{"compound": "KTlHgCl4", "space_group": "P21/m", "method": "r2SCAN+rVV10", "3p-projected electron count per K site in the occupied bands": 6.0, "centre of gravity of the occupied K 3p states with respect to the top of the valence band [eV]": -11.74, "6s-projected electron count per Tl site in the occupied bands": 2.0, "centre of gravity of the occupied Tl 6s states with respect to the top of the valence band [eV]": -2.76, "6p-projected electron count per Tl site in the occupied bands": 0.7, "5d-projected electron count per Hg site in the occupied bands": 10}
{"compound": "Zr3Fe2Si4", "space_group": "C2/m", "method": "r2SCAN", "EFG Vzz (Fe) [×10²¹ V/m²]": 4.14, "asymmetry parameter η of the Fe EFG tensor": 0.28}
{"compound": "Pd5 Si1 Zn2", "space_group": "Pbam", "method": "r2SCAN", "G [GPa]": 57.0, "E-modulus [GPa]": 154, "negative ratio of transverse to axial strain": 0.35, "D_calc [g/cc]": 10.2, "K [GPa]": 167, "Ranganathan–Ostoja-Starzewski anisotropy index": 0.51}
{"compound": "Fe4 Ge2 Zr3", "space_group": "P-62m", "method": "r2SCAN", "plasma energy [eV]": 2.20, "√⟨v_F²⟩ [×10⁵ m/s]": 2.04, "figure of merit ρ0λ [×10⁻¹⁶ Ω m²]": 22.7, "smallest principal plasma frequency [eV]": 1.66, "highest plasma frequency ωp in any direction [eV]": 3.00, "ρλ product along the best axis [×10⁻¹⁶ Ω m²]": 13.0}
{"compound": "Ag2 H1 O4 P1", "space_group": "P3112", "method": "r2SCAN", "formation energy from the elements [eV/atom]": -1.4}
{"compound": "B6 Nb4 V1", "space_group": "Cmmm", "method": "r2SCAN", "plasma energy [eV]": 4.46, "√⟨v_F²⟩ [×10⁵ m/s]": 5.02, "figure of merit ρ0λ [×10⁻¹⁶ Ω m²]": 13.2, "smallest principal plasma frequency [eV]": 4.04, "highest plasma frequency ωp in any direction [eV]": 4.83, "ρλ product along the best axis [×10⁻¹⁶ Ω m²]": 10.9}
{"compound": "Au1 Hf1 Pd1 Pt1", "space_group": "I-4m2", "method": "r2SCAN", "wavelength of the dip in reflectivity [nm]": 520, "reflectivity at the dip wavelength [%]": 48}
{"compound": "C8H11NO2S", "space_group": "P-1", "method": "r2SCAN+rVV10", "E(VB) − E(VB−1) [eV]": 0.14}